* InAlOTe₂(010) surface [No. 8]: r2SCAN+rVV10 E_surf 0.42 J/m²
* FeCoGe₂(101) surface [No. 4]: r2SCAN E_surf 1.15 J/m²
* Ti2W3N5 [Cm], (001) surface: r2SCAN E_surf 2.31 J/m²
* FeGa(101) surface [No. 123]: r2SCAN E_surf 1.16 J/m²
* KRuIr₃As₄(100) surface [No. 28]: r2SCAN E_surf 0.17 J/m²
* KBa7In4Nb4O24 [P-43m], (310) surface: r2SCAN E_surf 1.22 J/m²
* AcNbO4 [P21/c], (100) surface: r2SCAN+rVV10 E_surf 0.77 J/m²
* TiMo₂Au(102) surface [No. 131]: r2SCAN E_surf 2.33 J/m²
* Hf₂AlN MAX phase(10-11) surface: r2SCAN E_surf 1.86 J/m²
* Ga₂TeSe(01-18) surface [No. 160]: r2SCAN+rVV10 (remark: may be polar) E_surf 0.50 J/m²
* In₃GaO₆(332) surface [No. 206]: r2SCAN E_surf 1.12 J/m²
* BaTa2Se4 [Pbcm], (110) surface: r2SCAN E_surf 0.60 J/m²